Calculated properties

| formula | case | method | remark | result |
|---|---|---|---|---|
| isolated neutral Br–Ru atom pair | lowest-energy state found, with respect to the isolated atoms | scalar-relativistic PBE0 | not checked against measurements | potential energy of interaction with the atoms 0.3 Å apart 9516.3 eV; potential energy of interaction with the atoms 0.35 Å apart 6357.1 eV; potential energy of interaction with the atoms 0.4 Å apart 4466.0 eV; potential energy of interaction with the atoms 0.45 Å apart 3221.5 eV; potential energy of interaction with the atoms 0.5 Å apart 2292.9 eV; potential energy of interaction with the atoms 0.6 Å apart 1239.2 eV |
| isolated neutral Ti–Pt atom pair | lowest-energy state found, with respect to the isolated atoms | scalar-relativistic PBE0 | not checked against measurements | potential energy of interaction with the atoms 0.7 Å apart 696.0 eV; potential energy of interaction with the atoms 0.8 Å apart 399.0 eV; potential energy of interaction with the atoms 0.9 Å apart 235.1 eV |
| isolated neutral Ca–Ag atom pair | lowest-energy state found, with respect to the isolated atoms | scalar-relativistic PBE0 | not checked against measurements | potential energy of interaction with the atoms 0.25 Å apart 9752.2 eV; potential energy of interaction with the atoms 0.3 Å apart 6500.2 eV; potential energy of interaction with the atoms 0.35 Å apart 4376.8 eV; potential energy of interaction with the atoms 0.4 Å apart 3062.8 eV; potential energy of interaction with the atoms 0.45 Å apart 2214.4 eV; potential energy of interaction with the atoms 0.5 Å apart 1641.6 eV |
| an isolated pair of neutral F and Ar atoms | lowest electronic state found, relative to the separate atoms | scalar-relativistic Hartree-Fock | not checked against measurements | potential energy of interaction with the atoms 0.1 Å apart 11930.7 eV; potential energy of interaction with the atoms 0.125 Å apart 8378.5 eV; potential energy of interaction with the atoms 0.15 Å apart 6182.1 eV; potential energy of interaction with the atoms 0.2 Å apart 3649.1 eV; potential energy of interaction with the atoms 0.25 Å apart 2296.6 eV; potential energy of interaction with the atoms 0.3 Å apart 1525.4 eV |
| an isolated pair of neutral In and Xe atoms | lowest electronic state found, relative to the separate atoms | scalar-relativistic ωB97M-V | not checked against measurements | potential energy of interaction with the atoms 1.4 Å apart 63.02 eV; potential energy of interaction with the atoms 1.5 Å apart 44.39 eV; potential energy of interaction with the atoms 1.6 Å apart 31.57 eV; potential energy of interaction with the atoms 1.8 Å apart 16.22 eV; potential energy of interaction with the atoms 2 Å apart 8.435 eV; potential energy of interaction with the atoms 2.2 Å apart 4.416 eV |
| isolated neutral Ru–In atom pair | lowest-energy state found, with respect to the isolated atoms | scalar-relativistic Hartree-Fock | not checked against measurements | potential energy of interaction with the atoms 0.8 Å apart 598.6 eV; potential energy of interaction with the atoms 0.9 Å apart 368.8 eV; potential energy of interaction with the atoms 1 Å apart 238.1 eV; potential energy of interaction with the atoms 1.1 Å apart 157.6 eV; potential energy of interaction with the atoms 1.2 Å apart 105.4 eV; potential energy of interaction with the atoms 1.3 Å apart 71.03 eV |
| an isolated pair of neutral Cr and Os atoms | lowest electronic state found, relative to the separate atoms | scalar-relativistic LDA | not checked against measurements; lacks spin-orbit coupling, which matters here | potential energy of interaction with the atoms 1 Å apart 124.9 eV; potential energy of interaction with the atoms 1.1 Å apart 71.39 eV; potential energy of interaction with the atoms 1.2 Å apart 39.11 eV; potential energy of interaction with the atoms 1.3 Å apart 19.67 eV; potential energy of interaction with the atoms 1.4 Å apart 8.142 eV; potential energy of interaction with the atoms 1.5 Å apart 1.711 eV |
| isolated neutral H–Ir atom pair | lowest-energy state found, with respect to the isolated atoms | scalar-relativistic CCSD(T) | not checked against measurements; lacks spin-orbit coupling, which matters here | potential energy of interaction with the atoms 0.45 Å apart 179.8 eV; potential energy of interaction with the atoms 0.5 Å apart 130.8 eV; potential energy of interaction with the atoms 0.6 Å apart 71.02 eV; potential energy of interaction with the atoms 0.7 Å apart 39.23 eV; potential energy of interaction with the atoms 0.8 Å apart 21.39 eV; potential energy of interaction with the atoms 0.9 Å apart 10.98 eV |
| an isolated pair of neutral Ag and Hg atoms | lowest electronic state found, relative to the separate atoms | scalar-relativistic CCSD(T) | not checked against measurements | potential energy of interaction with the atoms 1.6 Å apart 25.04 eV; potential energy of interaction with the atoms 1.8 Å apart 10.20 eV; potential energy of interaction with the atoms 2 Å apart 3.852 eV; potential energy of interaction with the atoms 2.2 Å apart 1.224 eV; potential energy of interaction with the atoms 2.4 Å apart 0.203 eV; potential energy of interaction with the atoms 2.6 Å apart -0.143 eV |
| an isolated pair of neutral Fe and Cs atoms | lowest electronic state found, relative to the separate atoms | scalar-relativistic LDA | not checked against measurements | potential energy of interaction with the atoms 0.3 Å apart 8754.3 eV; potential energy of interaction with the atoms 0.35 Å apart 5899.6 eV; potential energy of interaction with the atoms 0.4 Å apart 4134.7 eV; potential energy of interaction with the atoms 0.45 Å apart 2951.9 eV; potential energy of interaction with the atoms 0.5 Å apart 2105.7 eV; potential energy of interaction with the atoms 0.6 Å apart 1133.0 eV |
| isolated neutral Na–Kr atom pair | lowest-energy state found, with respect to the isolated atoms | scalar-relativistic MP2 | not checked against measurements | potential energy of interaction with the atoms 1.1 Å apart 53.71 eV; potential energy of interaction with the atoms 1.2 Å apart 38.72 eV; potential energy of interaction with the atoms 1.3 Å apart 27.99 eV; potential energy of interaction with the atoms 1.4 Å apart 20.06 eV; potential energy of interaction with the atoms 1.5 Å apart 14.24 eV; potential energy of interaction with the atoms 1.6 Å apart 10.03 eV |
| isolated neutral N–Mn atom pair | lowest-energy state found, with respect to the isolated atoms | scalar-relativistic ωB97M-V | not checked against measurements | potential energy of interaction with the atoms 0.9 Å apart 30.37 eV; potential energy of interaction with the atoms 1 Å apart 15.95 eV; potential energy of interaction with the atoms 1.1 Å apart 7.653 eV; potential energy of interaction with the atoms 1.2 Å apart 2.912 eV; potential energy of interaction with the atoms 1.3 Å apart 0.424 eV; potential energy of interaction with the atoms 1.4 Å apart -0.673 eV |
| isolated neutral Tc–Hf atom pair | lowest-energy state found, with respect to the isolated atoms | scalar-relativistic PBE0 | not checked against measurements | potential energy of interaction with the atoms 0.8 Å apart 598.4 eV; potential energy of interaction with the atoms 0.9 Å apart 350.4 eV; potential energy of interaction with the atoms 1 Å apart 206.6 eV |
| isolated neutral He–Ag atom pair | lowest-energy state found, with respect to the isolated atoms | scalar-relativistic PBE0 | not checked against measurements | potential energy of interaction with the atoms 0.3 Å apart 829.1 eV; potential energy of interaction with the atoms 0.35 Å apart 572.9 eV; potential energy of interaction with the atoms 0.4 Å apart 402.5 eV; potential energy of interaction with the atoms 0.45 Å apart 288.1 eV; potential energy of interaction with the atoms 0.5 Å apart 210.3 eV; potential energy of interaction with the atoms 0.6 Å apart 118.4 eV |
| isolated neutral Hf–Pb atom pair | lowest-energy state found, with respect to the isolated atoms | scalar-relativistic ωB97M-V | not checked against measurements | potential energy of interaction with the atoms 0.45 Å apart 7792.6 eV; potential energy of interaction with the atoms 0.5 Å apart 5449.4 eV; potential energy of interaction with the atoms 0.6 Å apart 2792.2 eV; potential energy of interaction with the atoms 0.7 Å apart 1547.9 eV; potential energy of interaction with the atoms 0.8 Å apart 898.2 eV; potential energy of interaction with the atoms 0.9 Å apart 540.8 eV |
| isolated neutral Ga–Ge atom pair | lowest-energy state found, with respect to the isolated atoms | scalar-relativistic CCSD(T) | not checked against measurements | potential energy of interaction with the atoms 1.3 Å apart 25.17 eV; potential energy of interaction with the atoms 1.4 Å apart 15.87 eV; potential energy of interaction with the atoms 1.5 Å apart 9.723 eV; potential energy of interaction with the atoms 1.6 Å apart 5.653 eV; potential energy of interaction with the atoms 1.8 Å apart 1.172 eV; potential energy of interaction with the atoms 2 Å apart -0.955 eV |
| isolated neutral Sc–Pt atom pair | lowest-energy state found, with respect to the isolated atoms | scalar-relativistic ωB97M-V | not checked against measurements; lacks spin-orbit coupling, which matters here | potential energy of interaction with the atoms 1 Å apart 142.7 eV; potential energy of interaction with the atoms 1.1 Å apart 87.10 eV; potential energy of interaction with the atoms 1.2 Å apart 52.67 eV; potential energy of interaction with the atoms 1.3 Å apart 31.13 eV; potential energy of interaction with the atoms 1.4 Å apart 17.54 eV; potential energy of interaction with the atoms 1.5 Å apart 8.940 eV |
| an isolated pair of neutral C and Sn atoms | lowest electronic state found, relative to the separate atoms | scalar-relativistic CCSD(T) | not checked against measurements | potential energy of interaction with the atoms 1 Å apart 49.15 eV; potential energy of interaction with the atoms 1.1 Å apart 30.68 eV; potential energy of interaction with the atoms 1.2 Å apart 18.54 eV; potential energy of interaction with the atoms 1.3 Å apart 10.44 eV; potential energy of interaction with the atoms 1.4 Å apart 5.099 eV; potential energy of interaction with the atoms 1.5 Å apart 1.675 eV |
| isolated neutral He–F atom pair | lowest-energy state found, with respect to the isolated atoms | scalar-relativistic Hartree-Fock | not checked against measurements | potential energy of interaction with the atoms 0.05 Å apart 3831.4 eV; potential energy of interaction with the atoms 0.07 Å apart 2470.4 eV; potential energy of interaction with the atoms 0.1 Å apart 1503.1 eV; potential energy of interaction with the atoms 0.125 Å apart 1074.9 eV; potential energy of interaction with the atoms 0.15 Å apart 799.9 eV; potential energy of interaction with the atoms 0.2 Å apart 474.0 eV |
| isolated neutral Nb–Re atom pair | lowest-energy state found, with respect to the isolated atoms | scalar-relativistic Hartree-Fock | not checked against measurements; lacks spin-orbit coupling, which matters here | potential energy of interaction with the atoms 1.1 Å apart 135.6 eV; potential energy of interaction with the atoms 1.2 Å apart 82.13 eV; potential energy of interaction with the atoms 1.3 Å apart 49.48 eV; potential energy of interaction with the atoms 1.4 Å apart 29.59 eV; potential energy of interaction with the atoms 1.5 Å apart 17.74 eV; potential energy of interaction with the atoms 1.6 Å apart 10.90 eV |
| isolated neutral Fe–W atom pair | lowest-energy state found, with respect to the isolated atoms | scalar-relativistic MP2 | not checked against measurements; lacks spin-orbit coupling, which matters here | potential energy of interaction with the atoms 1 Å apart 118.8 eV; potential energy of interaction with the atoms 1.6 Å apart -3.535 eV; potential energy of interaction with the atoms 2 Å apart -0.175 eV |
| isolated neutral S–V atom pair | lowest-energy state found, with respect to the isolated atoms | scalar-relativistic r2SCAN | not checked against measurements | potential energy of interaction with the atoms 0.5 Å apart 792.4 eV; potential energy of interaction with the atoms 0.6 Å apart 471.1 eV; potential energy of interaction with the atoms 0.7 Å apart 295.3 eV |
| an isolated pair of neutral Ar and Y atoms | lowest electronic state found, relative to the separate atoms | scalar-relativistic Hartree-Fock | not checked against measurements | potential energy of interaction with the atoms 0.25 Å apart 7701.3 eV; potential energy of interaction with the atoms 0.3 Å apart 5051.9 eV; potential energy of interaction with the atoms 0.35 Å apart 3521.2 eV; potential energy of interaction with the atoms 0.4 Å apart 2521.8 eV; potential energy of interaction with the atoms 0.45 Å apart 1792.0 eV; potential energy of interaction with the atoms 0.5 Å apart 1308.5 eV |
| isolated neutral P–Cl atom pair | lowest-energy state found, with respect to the isolated atoms | scalar-relativistic PBE0 | not checked against measurements | potential energy of interaction with the atoms 1.6 Å apart -0.218 eV; potential energy of interaction with the atoms 1.8 Å apart -2.912 eV |
| isolated neutral Na–W atom pair | lowest-energy state found, with respect to the isolated atoms | scalar-relativistic r2SCAN | not checked against measurements; lacks spin-orbit coupling, which matters here | potential energy of interaction with the atoms 2.6 Å apart -0.647 eV |
| isolated neutral H–K atom pair | lowest-energy state found, with respect to the isolated atoms | scalar-relativistic ωB97M-V | not checked against measurements | potential energy of interaction with the atoms 1.2 Å apart 3.747 eV; potential energy of interaction with the atoms 1.3 Å apart 2.207 eV; potential energy of interaction with the atoms 1.4 Å apart 1.019 eV; potential energy of interaction with the atoms 1.5 Å apart 0.111 eV; potential energy of interaction with the atoms 1.6 Å apart -0.573 eV; potential energy of interaction with the atoms 1.8 Å apart -1.437 eV |
| an isolated pair of neutral Xe and La atoms | lowest electronic state found, relative to the separate atoms | scalar-relativistic MP2 | not checked against measurements | potential energy of interaction with the atoms 0.4 Å apart 7433.5 eV; potential energy of interaction with the atoms 0.45 Å apart 5312.9 eV; potential energy of interaction with the atoms 0.5 Å apart 3831.2 eV; potential energy of interaction with the atoms 0.6 Å apart 2099.6 eV; potential energy of interaction with the atoms 0.7 Å apart 1281.1 eV; potential energy of interaction with the atoms 0.8 Å apart 811.9 eV |
| an isolated pair of neutral K and Ti atoms | lowest electronic state found, relative to the separate atoms | scalar-relativistic MP2 | not checked against measurements | potential energy of interaction with the atoms 0.7 Å apart 324.8 eV; potential energy of interaction with the atoms 0.8 Å apart 195.6 eV; potential energy of interaction with the atoms 0.9 Å apart 122.8 eV; potential energy of interaction with the atoms 1 Å apart 83.12 eV; potential energy of interaction with the atoms 1.1 Å apart 57.41 eV; potential energy of interaction with the atoms 1.2 Å apart 39.23 eV |
| isolated neutral S–Ta atom pair | lowest-energy state found, with respect to the isolated atoms | scalar-relativistic Hartree-Fock | not checked against measurements | potential energy of interaction with the atoms 0.6 Å apart 880.5 eV; potential energy of interaction with the atoms 0.7 Å apart 520.9 eV; potential energy of interaction with the atoms 0.8 Å apart 323.5 eV |
| isolated neutral Kr–W atom pair | lowest-energy state found, with respect to the isolated atoms | scalar-relativistic ωB97M-V | not checked against measurements | potential energy of interaction with the atoms 0.35 Å apart 9071.4 eV; potential energy of interaction with the atoms 0.4 Å apart 6210.7 eV; potential energy of interaction with the atoms 0.45 Å apart 4384.3 eV; potential energy of interaction with the atoms 0.5 Å apart 3138.7 eV; potential energy of interaction with the atoms 0.6 Å apart 1643.7 eV; potential energy of interaction with the atoms 0.7 Å apart 926.0 eV |
| an isolated pair of neutral S and Fe atoms | lowest electronic state found, relative to the separate atoms | scalar-relativistic CCSD(T) | not checked against measurements | potential energy of interaction with the atoms 1.8 Å apart -2.404 eV |
| isolated neutral Si–Y atom pair | lowest-energy state found, with respect to the isolated atoms | scalar-relativistic PBE0 | not checked against measurements | potential energy of interaction with the atoms 0.2 Å apart 10169.7 eV; potential energy of interaction with the atoms 0.25 Å apart 6259.2 eV; potential energy of interaction with the atoms 0.3 Å apart 4075.6 eV; potential energy of interaction with the atoms 0.35 Å apart 2800.6 eV; potential energy of interaction with the atoms 0.4 Å apart 2015.3 eV; potential energy of interaction with the atoms 0.45 Å apart 1490.0 eV |